Calculations on the gas-phase dissociative electron attachment e⁻ + InBr3(SMe2) → InBr2(SMe2)⁻ + Br with PBE0-D3(BJ)//ωB97X-D3(BJ) (remark: not checked against measurements) yield an Eth (thermochemical, 0 K) of 0.61 eV.
Calculations on the gas-phase dissociative electron attachment e⁻ + pyrrolidine → C4H8N (SMILES [CH]1CCCN1) + H⁻ with PBE0-D3(BJ)//ωB97X-D3(BJ) (remark: not checked against measurements) yield an Eth (thermochemical, 0 K) of 3.04 eV.
With PBE0-D3(BJ)//ωB97X-D3(BJ), we obtain for the gas-phase ion-pair formation e⁻ + RhCp(PMe3) → Rh(PMe3)⁺ + Cp⁻ + e⁻ (remark: not checked against measurements; a ground state's spin is unsure) an Eth (thermochemical, 0 K) of 7.21 eV.
Calculations on the gas-phase dissociative electron attachment e⁻ + FeCp(SiH3)(CO)2 → Fe(SiH3)(CO)2 + Cp⁻ with PBE0-D3(BJ)//ωB97X-D3(BJ) (remark: not checked against measurements; the double hybrid and the other functionals disagree; a ground state's spin is unsure) yield an Eth (thermochemical, 0 K) of 2.37 eV.